Simulation summary

SevenNet-l3i5 (machine-learned potential) predicts that a (112̄0) slab of beta-NaS (9.0 Å thick film) has a specific surface energy of 0.35 J m-2. Measurements on ZrO2 (monoclinic, P21/c) find a mean surface energy of 1.9 J/m² (surface enthalpy, derived from experimental data). rigid-ion Morse (force field) gives the (010) surface of monoclinic ZrO2 in P21/c (10.4 Å film) a specific surface energy of 3.87 J m-2. PBE gives a (001) slab of WMo₂ in Fmmm, No. 69 (13.4 Å thick film) a specific surface energy of 2.85 J m-2. rev-vdW-DF2 gives a (110) slab of WGeSi in I4mm, No. 107 (11.5 Å thick film) (remark: doubtful: it includes the strain energy of another functional's geometry) a specific surface energy of 2.20 J m-2. RPBE gives a (100) slab of ZrNiGe₂ in Pmn2₁, No. 31 (7.8 Å thick film) (remark: doubtful: it includes the strain energy of another functional's geometry) a specific surface energy of 0.91 J m-2. LDA predicts that a (001) slab of AgCu₆ in C2/m, No. 12 (5.7 Å thick film) (remark: doubtful: it includes the strain energy of another functional's geometry) has a specific surface energy of 2.60 J m-2. vdW-DF-C09 gives a (110) slab of HfZrO₄ in I4₁/a, No. 88 (5.4 Å thick film) (remark: doubtful: it includes the strain energy of another functional's geometry) a specific surface energy of 2.06 J m-2. PET-OMat-S (machine-learned potential) predicts that a (101̄1) slab of Co₆MoSi₆ in P6/mmm, No. 191 (3.7 Å thick film) has a specific surface energy of 1.84 J m-2. EAM (force field) predicts that a (100) slab of Fe₃Ni₂ in C2/m, No. 12 (5.7 Å thick film) has a specific surface energy of 1.94 J m-2. SevenNet-0 (machine-learned potential) predicts that a (110) slab of LaAg₂ in Imma, No. 74 (10.0 Å thick film) has a specific surface energy of 0.81 J m-2. rev-vdW-DF2 predicts that the (110) surface of CaCl2 in Fm-3m (11.7 Å film) has a specific surface energy of 0.43 J m-2. r²SCAN gives a (010) slab of Hf₅NbC₆ in C2/m, No. 12 (4.9 Å thick film) (remark: doubtful: it includes the strain energy of another functional's geometry) a specific surface energy of 3.92 J m-2. revTPSS predicts that the (11-20) surface of Li4SSe in R-3m (10.4 Å film) (remark: doubtful: it includes the strain energy of another functional's geometry) has a specific surface energy of 0.48 J m-2. SevenNet-0+D3(BJ) (machine-learned potential) predicts that a (112̄0) slab of Al₅P₃As₂ in R3m, No. 160 (7.9 Å thick film) has a specific surface energy of 0.98 J m-2. r²SCAN predicts that a (112̄0) slab of GaAl₃As₄ in P3̄m1, No. 164 (3.7 Å thick film) (remark: doubtful: it includes the strain energy of another functional's geometry) has a specific surface energy of 0.21 J m-2. PET-OMAD-S (machine-learned potential) gives a (100) slab of Pb₅S₂Se₂Te in I4mm, No. 107 (8.6 Å thick film) a specific surface energy of 0.28 J m-2. PET-OMat-S (machine-learned potential) gives a (112̄0) slab of delafossite PdCoO₂ in R3̄m, No. 166 (5.7 Å thick film) a specific surface energy of 1.28 J m-2. revPBE predicts that a (001) slab of IrCoSi₂ in P2₁, No. 4 (13.9 Å thick film) (remark: doubtful: it includes the strain energy of another functional's geometry) has a specific surface energy of 1.53 J m-2. r²SCAN predicts that a (100) slab of In₂AlAs₃ in I4̄m2, No. 119 (8.5 Å thick film) (remark: doubtful: it includes the strain energy of another functional's geometry) has a specific surface energy of 0.64 J m-2. PBEsol gives the (010) surface of ZnGeN2 in P21/c (9.6 Å film) a specific surface energy of 1.44 J m-2. r²SCAN predicts that a (112̄0) slab of NaSbTe₂ in P3m1, No. 156 (10.4 Å thick film) (remark: doubtful: it includes the strain energy of another functional's geometry) has a specific surface energy of 0.06 J m-2. PBEsol gives a (100) slab of monoclinic Ga₂O₃ (11.9 Å thick film) a specific surface energy of 0.59 J m-2. PBEsol predicts that a (112̄0) slab of NbCrAlC in P6̄m2, No. 187 (7.4 Å thick film) (remark: doubtful) has a specific surface energy of 2.73 J m-2. PET-OMAD-S (machine-learned potential) predicts that the (10-10) surface of TaMoN2 in P-3m1 (7.5 Å film) has a specific surface energy of 2.10 J m-2.